DFT results

RPBE on rescaled r2SCAN geometries run on vanadium disilicide (P6_222), O at a vacancy trap on the V sublattice, O neighboring 3 Si, incl. V vacancy formation, μ_O from H2O with H2 as product, μ_V from pure V (remark: not checked against measurements) finished: heat of solution without zero-point correction = 4.19 eV, ZPE-corrected solution energy (ZPE from r2SCAN) = 3.98 eV